compound & symmetry & functional & result \\
\hline
In4SnBi4 & I4/m & r2SCAN+rVV10 & E_form 0.10 eV/atom \\
YBi2O4At & P4/mmm & r2SCAN shifted to the HSE06 gap + SOC & no(589 nm) 2.81; nc(589 nm) 2.86 \\
PtAuF6 & No. 2 & DFT (r2SCAN) & occupation n_5d per Pt atom 7.4; mean energy of the filled platinum 5d states measured from the valence band edge -3.62 eV; occupation n_5d per Au atom 9.2; mean energy of the filled gold 5d states measured from the valence band edge -2.18 eV; occupation n_2p per F atom 5.5; mean energy of the filled fluorine 2p states measured from the valence band edge -4.13 eV \\
CsCeS2 & No. 166 & r2SCAN+rVV10 shifted to the HSE06 gap & long-wavelength index of refraction 2.01; ε_inf 4.05; real part of the complex refractive index at 589 nm 2.07; Δn (long-wavelength limit) 0.072; optical birefringence at 589 nm 0.086; Abbe number (νd) 20 \\